Computed values

| Compound | Symmetry | System | Theory | Remark | Result |
|---|---|---|---|---|---|
| palladium silicide | P-62m, hexagonal | Fe2P-type, (01-10)[0001] shear, other stress components relaxed | DFT (r2SCAN) | - | energy increase ΔE relative to the unsheared crystal at 1.4% shear strain 0.9 meV per atom; energy increase ΔE relative to the unsheared crystal at 3.5% shear strain 5.6 meV per atom; energy increase ΔE relative to the unsheared crystal at 7% shear strain 22.0 meV per atom |
| ruthenium | P63/mmc, hexagonal | ordered alloy formed by replacing 1 out of every 16 Ru atoms with P, neutral Ru15P cell of symmetry Pm, in tension along [0001], other stresses relaxed | DFT (r2SCAN) | run without spin, though a magnetic state lies lower at the highest stress; the cell distorts with no load, and only one orientation of that was followed | strain energy at 10.6% tensile strain 163.9 meV per atom; strain energy at 11.2% tensile strain 178.8 meV per atom; strain energy at 12.5% tensile strain 207.8 meV per atom |
| beryllium selenide | F-43m, cubic | [110] tensile deformation with full transverse and shear relaxation | DFT (r2SCAN) | - | strain energy at 1% tensile strain 0.8 meV per atom; strain energy at 2.5% tensile strain 4.6 meV per atom; strain energy at 5% tensile strain 17.2 meV per atom; strain energy at 7.5% tensile strain 36.5 meV per atom; strain energy at 10% tensile strain 61.4 meV per atom; strain energy at 12.5% tensile strain 90.6 meV per atom |
| Ga2O3 | R-3c | corundum-type structure, in tension along [10-10], other stresses relaxed | DFT (r2SCAN) | - | strain energy at 12.5% tensile strain 88.1 meV per atom |
| Zr | P63/mmc | in tension along [2-1-10], other stresses relaxed | DFT (r2SCAN) | - | strain energy at 1% tensile strain 0.8 meV per atom; strain energy at 2.5% tensile strain 4.9 meV per atom; strain energy at 3.8% tensile strain 10.6 meV per atom; strain energy at 4.4% tensile strain 13.9 meV per atom; strain energy at 5% tensile strain 17.4 meV per atom; strain energy at 5.3% tensile strain 19.3 meV per atom |
| molybdenum | Im-3m, cubic | ordered alloy formed by replacing 1 out of every 16 Mo atoms with Ni, neutral Mo15Ni supercell, space group Pm-3m, uniaxial tension along [100], transverse stresses relaxed | DFT (r2SCAN) | - | strain energy at 1% tensile strain 1.6 meV per atom; strain energy at 2.5% tensile strain 10.0 meV per atom; strain energy at 5% tensile strain 37.7 meV per atom; strain energy at 7.5% tensile strain 79.2 meV per atom; strain energy at 10% tensile strain 130.8 meV per atom; strain energy at 11.2% tensile strain 158.9 meV per atom |
| aluminum nitride | F-43m, cubic | (111)[1-10] shear loading, all other σ_ij = 0 | DFT (r2SCAN) | - | energy increase ΔE relative to the unsheared crystal at 1.4% shear strain 0.6 meV per atom; energy increase ΔE relative to the unsheared crystal at 3.5% shear strain 3.7 meV per atom; energy increase ΔE relative to the unsheared crystal at 7% shear strain 14.5 meV per atom; energy increase ΔE relative to the unsheared crystal at 10.5% shear strain 31.7 meV per atom; energy increase ΔE relative to the unsheared crystal at 14% shear strain 54.3 meV per atom; energy increase ΔE relative to the unsheared crystal at 17.5% shear strain 81.2 meV per atom |
| germanium nitride | P63/m, hexagonal | β-Si3N4 structure, (0001)[-12-10] shear, other stress components relaxed | DFT (r2SCAN) | - | energy increase ΔE relative to the unsheared crystal at 21% shear strain 117.5 meV per atom; energy increase ΔE relative to the unsheared crystal at 24.5% shear strain 159.5 meV per atom; energy increase ΔE relative to the unsheared crystal at 24.9% shear strain 165.4 meV per atom |
| BN | P63/mmc | layered hexagonal structure, in tension along [2-1-10], other stresses relaxed | r²SCAN+rVV10 | - | strain energy at 1% tensile strain 2.4 meV per atom; strain energy at 2.5% tensile strain 14.5 meV per atom; strain energy at 5% tensile strain 55.6 meV per atom; strain energy at 7.5% tensile strain 119.7 meV per atom; strain energy at 10% tensile strain 203.3 meV per atom; strain energy at 12.5% tensile strain 303.0 meV per atom |
| zirconium nitride | Fm-3m, cubic | (111)[-1-12] shear loading, all other σ_ij = 0 | DFT (r2SCAN) | - | energy increase ΔE relative to the unsheared crystal at 1.4% shear strain 1.3 meV per atom; energy increase ΔE relative to the unsheared crystal at 3.5% shear strain 7.8 meV per atom; energy increase ΔE relative to the unsheared crystal at 7% shear strain 31.1 meV per atom; energy increase ΔE relative to the unsheared crystal at 10.5% shear strain 69.5 meV per atom; energy increase ΔE relative to the unsheared crystal at 14% shear strain 120.9 meV per atom; energy increase ΔE relative to the unsheared crystal at 17.5% shear strain 182.1 meV per atom |
| barium titanate | P4mm, tetragonal | tetragonal perovskite, uniaxial tension along [111], other stresses relaxed | DFT (r2SCAN) | in r2SCAN the structure is unstable, or nearly so, even before it's strained; the structure may change to another form before the highest stress | strain energy at 15% tensile strain 110.8 meV per atom; strain energy at 17.5% tensile strain 136.4 meV per atom |
| titanium disilicide | P6222, hexagonal | C40 crystal, stretched in the [10-10] direction, cell otherwise free to relax | DFT (r2SCAN) | - | strain energy at 15% tensile strain 201.6 meV per atom |
| Mo3Al | Pm-3n | Cr3Si-type structure, in tension along [100], other stresses relaxed | DFT (r2SCAN) | past the first instability in r2SCAN | strain energy at 20% tensile strain 464.7 meV per atom; strain energy at 22.5% tensile strain 552.9 meV per atom; strain energy at 25% tensile strain 641.8 meV per atom; strain energy at 27.5% tensile strain 730.8 meV per atom; strain energy at 30% tensile strain 819.2 meV per atom; strain energy at 32.5% tensile strain 906.3 meV per atom |
| silicon carbide | F-43m, cubic | (110)[001] shear loading, all other σ_ij = 0 | DFT (r2SCAN) | - | energy increase ΔE relative to the unsheared crystal at 21% shear strain 364.8 meV per atom; energy increase ΔE relative to the unsheared crystal at 24.5% shear strain 488.4 meV per atom; energy increase ΔE relative to the unsheared crystal at 25.7% shear strain 528.6 meV per atom; energy increase ΔE relative to the unsheared crystal at 26.2% shear strain 548.4 meV per atom; energy increase ΔE relative to the unsheared crystal at 27.1% shear strain 578.9 meV per atom; energy increase ΔE relative to the unsheared crystal at 28% shear strain 602.6 meV per atom |
| AlAs | F-43m | in biaxial tension in (111), equal strains in the plane, free along its normal | DFT (r2SCAN) | - | E_strain at 24% biaxial strain 811.4 meV per atom; E_strain at 26% biaxial strain 905.2 meV per atom |
| tungsten | Im-3m, cubic | ordered alloy formed by replacing 1 out of every 16 W atoms with Pt, neutral W15Pt supercell, space group Pm-3m, uniaxial tension along [100], transverse stresses relaxed | DFT (r2SCAN) | - | strain energy at 1% tensile strain 1.7 meV per atom; strain energy at 2.5% tensile strain 10.4 meV per atom; strain energy at 5% tensile strain 38.6 meV per atom; strain energy at 7.5% tensile strain 79.2 meV per atom; strain energy at 10% tensile strain 127.8 meV per atom; strain energy at 12.5% tensile strain 179.5 meV per atom |